Calculated properties

AlSiNSeF2 (P21/c, #14)
functional: r2SCAN+rVV10
calculated direct band gap: 3.03 eV

Be6SiC4 (P-4m2, #115)
functional: HSE06 hybrid DFT
calculated direct band gap: 1.59 eV

Fr2Te (Fm-3m, #225)
functional: HSE06 hybrid DFT
calculated direct band gap: 2.66 eV

MoSi2O7 (P63/mmc)
functional: r2SCAN+rVV10
calculated direct band gap: 1.45 eV

monoclinic cupric oxide
functional: HSE06 hybrid DFT
calculated direct band gap: 2.81 eV
mass density: 6.09 g/cm³
formation energy with respect to competing phases: -164 meV per atom
experiment: density = 6.4 g/cm³ (tenorite)

Sc(H2PO4)3 (R3c)
functional: HSE06 hybrid DFT
calculated direct band gap: 7.62 eV

vanadium monoxide (R-3m, #166)
functional: HSE06 hybrid DFT
calculated direct band gap: 3.11 eV
mass density: 5.60 g/cm³
formation energy with respect to competing phases: 29 meV per atom
experiment: VO (Fm-3m): density = 5.758 g/cm³

MgReN3 (C2/c)
functional: HSE06 hybrid DFT
calculated direct band gap: 1.78 eV

Hg3BeS4 (P63mc, #186)
functional: r2SCAN+rVV10
calculated direct band gap: 0.79 eV

Mg3O2(SeO3) (P-1, #2)
functional: r2SCAN+rVV10
calculated direct band gap: 4.70 eV

GaAlS3 (Pnma)
functional: HSE06 hybrid DFT
calculated direct band gap: 3.83 eV
mass density: 3.05 g/cm³
formation energy with respect to competing phases: -16 meV per atom

Y2MoO5(O2) (P2/c, #13)
functional: r2SCAN+rVV10
calculated direct band gap: 2.28 eV